formula	system	method	remark	result
low-density amorphous InGaZnO4 (5.24 g/cm³)	In atom (neighbours O at 2.05, 2.05, 2.06, 2.21 and 2.30 Å; nearest metal Zn at 3.12 Å; 2.61 Å from the defect) at interstitial H (charge +1; as a hydroxyl; nearest metals In at 2.6 Å, In at 2.7 Å, In at 2.7 Å, Zn at 2.7 Å and Zn at 3.6 Å)	LAK on r²SCAN geometries	such values missed their lab check, which had only other elements; a learned potential made the glass	QCC C_Q for In-115 -227 MHz; EFG tensor asymmetry 0.73
amorphous In-Zn mixed oxide with a molar In-to-Zn ratio of 5:1	In atom (bonded to 3 O and 1 H; to 5 O without the defect; 1.79 Å from the defect) at an O vacancy holding one H (charge +1; as H on metal; the missing O was bonded to 1 In and 2 Zn; nearest metals In at 1.8 Å, Zn at 2.1 Å, Zn at 2.7 Å, In at 3.6 Å and In at 3.6 Å)	HSE06 on r²SCAN geometries	such values missed their lab check, which had only other elements; a learned potential made the glass	QCC C_Q for In-115 232 MHz
amorphous oxide with a metal composition of In:Ga:Zn = 4:2:3	In atom (bonded to 5 O; 3.51 Å from the defect) at an O vacancy holding one H (charge +1; as H on metal; the missing O was bonded to 1 In, 1 Ga and 1 Zn; nearest metals Ga at 1.8 Å, In at 2.1 Å, Zn at 2.4 Å, In at 3.2 Å and Zn at 3.3 Å)	HSE06 on r²SCAN geometries	such values missed their lab check, which had only other elements; a learned potential made the glass; the sign means little, as η is near 1	QCC C_Q for In-115 167 MHz
amorphous oxide with a metal composition of In:Ga:Zn = 2:1:2	In atom (bonded to 6 O; 3.58 Å from the defect) at an O vacancy (charge 0; the missing O was bonded to 1 In, 1 Ga and 1 Zn; nearest metals Ga at 1.5 Å, Zn at 1.6 Å, In at 2.2 Å, Zn at 3.3 Å and Zn at 3.4 Å)	r2SCAN	such values missed their lab check, which had only other elements; a learned potential made the glass	QCC C_Q for In-115 -193 MHz; EFG tensor asymmetry 0.66
amorphous In2O3	In atom (bonded to 5 O at 2.07 to 2.21 Å), defect-free, quenched sample 1	LAK on r²SCAN geometries	such values missed their lab check, which had only other elements; a learned potential made the glass	QCC C_Q for In-115 145 MHz
amorphous oxide with a metal composition of In:Ga:Zn = 2:1:1	In atom (bonded to 5 O at 2.05 to 2.18 Å), defect-free, quenched sample 3	r2SCAN	such values missed their lab check, which had only other elements; a learned potential made the glass	QCC C_Q for In-115 -242 MHz; EFG tensor asymmetry 0.63
amorphous oxide with a metal composition of In:Ga:Zn = 1:3:2	In atom (bonded to 5 O; 3.72 Å from the defect) at an O vacancy holding one H (charge -1; as H on metal; the missing O was bonded to 2 In, 1 Ga and 1 Zn; nearest metals Ga at 1.8 Å, In at 1.9 Å, Zn at 2.6 Å, In at 3.0 Å and Ga at 3.6 Å)	HSE06 on r²SCAN geometries	such values missed their lab check, which had only other elements; a learned potential made the glass; it may ionize in a larger cell; metals trap two of the electrons, and in HSE06 such forms are almost never as stable as charge +1	QCC C_Q for In-115 -312 MHz
amorphous oxide with a metal composition of In:Ga:Zn = 5:1:3	In atom (bonded to 5 O at 2.08 to 2.13 Å), defect-free, quenched sample 4	HSE06 on r²SCAN geometries	such values missed their lab check, which had only other elements; a learned potential made the glass	QCC C_Q for In-115 185 MHz
amorphous oxide with a metal composition of In:Ga:Zn = 5:1:6	In atom (neighbours O at 2.02, 2.05, 2.13 and 2.13 Å; nearest metal Zn at 3.04 Å; 2.29 Å from the defect) at an O vacancy (charge +2; the missing O was bonded to 1 In, 1 Ga and 2 Zn; nearest metals Zn at 2.0 Å, Ga at 2.1 Å, In at 2.3 Å, Zn at 2.8 Å and Zn at 3.0 Å)	LAK on r²SCAN geometries	such values missed their lab check, which had only other elements; a learned potential made the glass	QCC C_Q for In-115 583 MHz; EFG tensor asymmetry 0.33
amorphous oxide with a metal composition of In:Ga:Zn = 3:1:2	In atom (neighbours O at 2.10, 2.12, 2.17 and 2.33 Å; H at 1.85 Å; nearest metal In at 3.04 Å; 1.85 Å from the defect) at an O vacancy holding one H (charge +1; as H on metal; the missing O was bonded to 1 In and 3 Zn; nearest metals Zn at 2.0 Å, In at 2.1 Å, Zn at 2.4 Å, Zn at 2.5 Å and Zn at 3.4 Å)	r2SCAN	such values missed their lab check, which had only other elements; a learned potential made the glass	QCC C_Q for In-115 189 MHz; EFG tensor asymmetry 0.45
amorphous In-Ga-Zn oxide (In:Ga:Zn = 10:1:1)	In atom (bonded to 5 O at 2.02 to 2.28 Å), defect-free, quenched sample 3	r2SCAN	such values missed their lab check, which had only other elements; a learned potential made the glass	QCC C_Q for In-115 -354 MHz; EFG tensor asymmetry 0.55
amorphous In-Ga mixed oxide with a molar In-to-Ga ratio of 2:1	In atom (with a share of the trapped electrons; neighbours O at 2.05, 2.09, 2.15 and 2.23 Å; nearest metal In at 2.91 Å; 2.16 Å from the defect) at an O vacancy holding one H (charge -1; as H on metal; the missing O was bonded to 3 In and 1 Ga; nearest metals In at 1.7 Å, Ga at 2.2 Å, In at 2.2 Å, Ga at 2.5 Å and Ga at 3.5 Å)	HSE06 on r²SCAN geometries	such values missed their lab check, which had only other elements; a learned potential made the glass; metals trap two of the electrons, and in HSE06 such forms are almost never as stable as charge +1; the sign means little, as η is near 1	QCC C_Q for In-115 147 MHz; EFG tensor asymmetry 0.87